DFT results

| Compound | Space group | Case | Functional | Remark | e²qQ/h (⁹¹Zr) [MHz] |
|---|---|---|---|---|---|
| monoclinic ZrO2 | P21/c | Ta on Zr's site next to interstitial H, charge +1, spin 1/2, about C1 symmetry, nucleus: Zr with 7 O at 2.05 to 2.25 Å, 3.4 Å from the atom with the most spin | PBEsol on HSE06 geometries | not checked against measurements; this charge is never the stable one | -26.2 |